Simulation summary

zinc-blende CdTe (F-43m), As on Te's site next to a vacancy of Te, charge +1, atom: As with 4 Cd at 2.54 to 2.61 Å, part of the defect / r2SCAN ΔSCF (remark: such values missed their lab check) / As 3d XPS chemical shift vs. As on the Te site (q = -1): 0.60 eV / As 3d BE shift due to initial-state effects, relative to the As-on-Te defect at q = -1: 0.58 eV / As 3d XPS shift due to final-state effects (referenced to arsenic substituting for tellurium in the -1 charge state): 0.02 eV
Al2O3 on As-terminated GaAs(001), As atom (bonded to 1 As at 2.52 Å and 2 Ga at 2.52 to 2.55 Å; 1.5 Å from the defect's centre; 0.8 Å into the GaAs from the interface) at an As dangling bond (backed by two Ga) with added Cl (charge 0; 0.5 Å into the GaAs from the interface) in a stack / r2SCAN ΔSCF on HSE06 geometries (remark: atoms' shifts narrowly missed their lab check; one small model of the interface; the passivant doesn't stay bonded at the defect; the defect has rebonded away from its first site) / As 3d core-level shift (CLS) referenced to the same atom in the defect-free cell: -0.04 eV
Al2O3/As-terminated In0.5Ga0.5As(001), As atom (bonded to 1 Ga at 2.45 Å, 1 Al at 2.59 Å and 1 In at 2.67 Å; 2.3 Å from the defect's centre; 0.8 Å into the In0.5Ga0.5As from the interface) at an As dangling bond (backed by one Al, one Ga and one In) with added OH (charge -2; 0.1 Å into the In0.5Ga0.5As from the interface) in a stack / HSE06 ΔSCF (remark: atoms' shifts narrowly missed their lab check; one small model of the interface; the alloy is an ordered stand-in; the passivant doesn't stay bonded at the defect; the defect has rebonded away from its first site) / As 3d core-level shift (CLS) referenced to the same atom in the defect-free cell: -1.63 eV
4H-silicon carbide (P6_3mc, hexagonal), S_C–As_Si, 4H polytype, charge +1, on the Si site with 4 C at 1.89 to 1.90 Å and the C site with 4 Si at 1.88 to 1.90 Å, atom: As with 3 C at 1.92 Å, 3 Si at 2.51 to 2.52 Å and 1 S at 2.67 Å, part of the defect / r2SCAN ΔSCF (remark: such values missed their lab check) / As 3d XPS chemical shift vs. As on the Si site (q = +1): -1.55 eV / As 3d BE shift due to initial-state effects, relative to the As-on-Si defect at q = +1: -1.38 eV / As 3d XPS shift due to final-state effects (referenced to arsenic substituting for silicon in the +1 charge state): -0.17 eV